Computed values

Formula & Space group & Case & experiment & Method & Remark & Result \\
\hline
InGaZnO$_{4}$ (IGZO) & P2/m & $\mathrm{H_{i}}$-$\mathrm{V_{In}}$ associate, Ga and Zn ordered in rows, charge -1, spin 1/2, on the In site with 6 O at a mean 2.19 Å, about Cs symmetry, nucleus: Ga with 5 O at 1.87 to 2.20 Å, 4.63 Å from the atom with the most spin, mean of 2 alike & - & DFT-HSE06 & the isotropic part lacks core polarization & isotropic hf interaction constant a of ⁶⁹Ga -2.93 MHz; axial hyperfine coupling constant b of ⁶⁹Ga (with A∥ = a + 2b) 0.28 MHz \\
VSi$_{2}$ (vanadium disilicide) & P6$_{2}$22 & (11$\bar{2}$2) facet, outer planes as cut: VSi2/VSi2/VSi/Si at depths of 0.0/0.3/0.6/0.7 Å & VSi2 (P6222): work function = 3.2 eV (298 K) & optB88-vdW//rev-vdW-DF2 & not checked against measurements & vacuum work function 4.74 eV \\
SiO$_{2}$ (amorphous, dried, strained exposed Si, 1.4 free OH/nm²) & - & reaction O-H* + Ru(tmm)(CO)3 → O-Ru(CO)3(tmm·H)* (Ru(tmm)(CO)3 = tricarbonyl(trimethylenemethane)ruthenium), cell footprint 1.45 nm², gas pressure set to 10 Pa & - & transition-state theory on HSE06-D3(BJ)//r2SCAN+rVV10 & r2SCAN+rVV10 missed its lab check on sticking probabilities; a lower path may exist; one patch of a glass that a learned potential made; the saddle covers only part of the step; the saddle may be that of another motion; the slab has a lower form & Arrhenius activation energy of the surface reaction starting from the adsorbed state at 250 °C 0.91 eV; common logarithm of the forward reaction rate coefficient (per second, from the adsorbed state) at 250 °C 3.9; log10 of the rate constant of the reverse reaction in s⁻¹ at 250 °C 3.4; log10(forward TOF / s⁻¹) at 250 °C, without the back reaction -3.3 \\
amorphous Al$_{2}$O$_{3}$ film surface with an areal OH density of 7.2/nm² & - & reaction O-H* + MoO2Br2 → O-MoO2Br* + HBr at a full inhibitor layer of bis(dimethylamino)dimethylsilane (bound by SiMe2(NMe2)2 + H* → SiC4H12N* + C2H7N; 1.8 per nm²), cell footprint 1.11 nm², gas pressure set to 10 Pa & - & transition-state theory on r2SCAN+rVV10 & not checked against measurements; an unconfirmed saddle; one patch of a glass that a learned potential made; the slab has a lower form; with estimated vibrations & log10 of the net rate per site in s⁻¹ at 250 °C, ignoring competing reactions 2.6; log10 of the net rate per site in s⁻¹ at 400 °C, ignoring competing reactions 1.9; log10 of the net rate per site in s⁻¹ at 550 °C, ignoring competing reactions 1.5 \\
wz-AlN with a cation-site Ga concentration of 16.7% & - & stress-free, one Al$_{40}$Ga$_{8}$N$_{48}$ SQS, most favourable unconstrained ferroelectric reversal path identified in a cell of 48 f.u. & - & HSE06 on r2SCAN+rVV10 geometries & not checked against measurements & polarization switching barrier 93.2 meV per formula unit \\
amorphous InGaO_x (In/Ga = 1/1) & - & O atom (bonded to 3 Ga; 2.88 Å from the defect) at an O vacancy (charge 0; the missing O was bonded to 1 In and 2 Ga; nearest metals Ga at 1.7 Å, Ga at 1.7 Å, In at 2.5 Å, In at 2.9 Å and Ga at 3.2 Å) & - & HSE06 on r2SCAN geometries & such values missed their lab check; a learned potential made the glass & NQCC C_Q for ¹⁷O 4.81 MHz \\
amorphous In-Ga-Zn oxide (In:Ga:Zn = 1:2:1) & - & In atom (neighbours O at 2.06, 2.11, 2.21, 2.22, 2.26 and 2.42 Å; nearest metal Ga at 3.09 Å; 4.48 Å from the defect) at an O vacancy (charge +1; the missing O was bonded to 1 In and 2 Ga; nearest metals Ga at 1.7 Å, In at 1.8 Å, Ga at 2.8 Å, Zn at 3.3 Å and Ga at 3.4 Å) & - & LAK on r2SCAN geometries & not checked against measurements; a learned potential made the glass; the isotropic part lacks core polarization; this form is never the stable one in HSE06 & ¹¹⁵In Fermi contact hyperfine coupling 27.5 MHz; smallest-magnitude principal value of the ¹¹⁵In hyperfine tensor 26.7 MHz; principal hyperfine parameter A$_{ii}$ of ¹¹⁵In (second largest in magnitude) 27.1 MHz; strongest principal hyperfine coupling to the indium-115 nucleus 28.5 MHz \\
Be$_{2}$Ta$_{3}$ & P4/mbm & (001) single crystal, transport along [100], fully diffuse surface scattering (p = 0) & - & r2SCAN + a Boltzmann size-effect model & not checked against measurements; its bulk resistivity comes from a calculation that missed its lab check; the phonons aren't converged & resistivity at 295 K for a film thickness of 5 nm 50.6 μΩ·cm; resistivity at 295 K for a film thickness of 10 nm 44.3 μΩ·cm; resistivity at 295 K for a film thickness of 20 nm 41.2 μΩ·cm \\